Calculations on CuSiO₃ (Pmma) with r²SCAN-L (remark: not the ground state) yield a largest spin moment on one atom of 0.668 μB.
Calculations on MgMnC2O6 (R-3) (-1% biaxial strain in the (10-10) plane) with M08-SO yield a largest spin moment on one atom of 4.595 μB.
Calculations on CuAgMnSiTe₄ (I4̄) (in the CuAgHgSiTe₄ lattice) with DFT-LDA yield a largest spin moment on one atom of 4.072 μB.
With PBEsol+U, we obtain for Cs₂NiF₅ (P4/mmm) (uniaxially strained by -3.6% along [001]) a largest spin moment on one atom of 2.197 μB.